Simulation summary

Within r2SCAN with spin–orbit coupling, K2CdI2Br2 (Ama2) is found to have a r2SCAN band gap with spin-orbit coupling of 3.50 eV.

Within r2SCAN with spin–orbit coupling, AcMgTcO6 (P312, No. 149) is found to have a r2SCAN band gap with spin-orbit coupling of 1.34 eV.

AcCuCl4 (I4_1/a, No. 88) was studied in r2SCAN with spin–orbit coupling, where its r2SCAN band gap with spin-orbit coupling equals 3.07 eV.

Within r2SCAN with spin–orbit coupling, Na2Al(CO3)(PO4) (P2_1/m, No. 11) is found to have a r2SCAN band gap with spin-orbit coupling of 5.92 eV.

C7H8Cl3N4ORe (P-1, No. 2) was studied in r2SCAN with spin–orbit coupling, where its r2SCAN band gap with spin-orbit coupling equals 1.32 eV.

Cs6Au2BrCl3 (C2/m, No. 12) was studied in r2SCAN with spin–orbit coupling, where its r2SCAN band gap with spin-orbit coupling equals 3.48 eV.

Within r2SCAN with spin–orbit coupling, ZnC2O4·4H2O (P3_121, No. 152) is found to have a r2SCAN band gap with spin-orbit coupling of 3.71 eV.

Bi5O7Br (Cmce, No. 64) was studied in r2SCAN with spin–orbit coupling, where its r2SCAN band gap with spin-orbit coupling equals 2.98 eV.